formula; symmetry; theory; remark; result
VO(SO4)·6H2O; P-1; r²SCAN+U+rVV10 shifted to the HSE06 gap; -; "refractive index at 589 nm (at 40° from b) 1.52; refractive index at 589 nm (at 28° from a) 1.54; refractive index at 589 nm (at 37° from c) 1.67"
YCu2B2C; I4/mmm; r2SCAN; -; "interband ε2 (3 eV) 13; interband ε2 (5 eV) 6.8"
Mg2In5Bi4; P2/m; r²SCAN+rVV10; -; "width of hyperbolic range 0.00 eV; mean interband ε2 from 800 to 2500 nm 75"
LaAuSi; P63/mmc; r2SCAN; -; "nearest neighbours (Au–Si) 2.52 Å; nearest neighbours (La–Au) 3.30 Å"
Sr5In5Si; P-6m2; r2SCAN; -; states at the Fermi level 0.43 per eV per atom
Sc3Rh; Immm; r2SCAN; -; "plasma frequency 4.03 eV; rms Fermi velocity 3.91 ×10⁵ m/s; resistivity times mean free path 12.5 ×10⁻¹⁶ Ω m²; lowest plasma frequency 3.65 eV; highest plasma frequency 4.61 eV; resistivity times mean free path along best axis 10.6 ×10⁻¹⁶ Ω m²"
Hf6IrBi2; P-62m; r2SCAN; -; "mean Bader basin volume (Hf) 17.9 Å³; mean Bader basin volume (Ir) 27.6 Å³; mean Bader basin volume (Bi) 30.9 Å³"
CsKPaCl6; P-31c; r²SCAN+rVV10; -; "band centre from the valence band top (filled shells, Pa 5f) -1.62 eV; electrons per atom (filled shells, Cl 3p) 5.4; band centre from the valence band top (filled shells, Cl 3p) -4.03 eV"
HfGeO4; I4_1/amd; r2SCAN; -; "field gradient Vzz (Hf) 19.8 ×10²¹ V/m²; field gradient's asymmetry (Hf) 0.00; quadrupole coupling size (Hf) 1611 MHz; highest NQR line (Hf) 345 MHz; field gradient Vzz (Ge) -7.09 ×10²¹ V/m²; field gradient's asymmetry (Ge) 0.00"
TaOsTe4; Pmn2_1; r²SCAN+rVV10; -; "electrons per atom (filled shells, Te 5p) 4.1; band centre from the Fermi level (filled shells, Te 5p) -3.22 eV"
Rb2ZrTe3O12; R-3m; r2SCAN; -; "electrons per atom (filled shells, Rb 4p) 6.0; band centre from the valence band top (filled shells, Rb 4p) -8.56 eV; electrons per atom (filled shells, Zr 4d) 1.8; band centre from the valence band top (filled shells, Zr 4d) -3.04 eV; electrons per atom (filled shells, Te 5s) 0.6; band centre from the valence band top (filled shells, Te 5s) -9.65 eV"
Mg3Pd4Cu; R-3m; r2SCAN; elastically unstable; "elastic constant (C11) 177 GPa; elastic constant (C12) 104 GPa; elastic constant (C13) 72.0 GPa; elastic constant (C33) 210 GPa; elastic constant (C44) 11.6 GPa; elastic constant (C14) -42.3 GPa"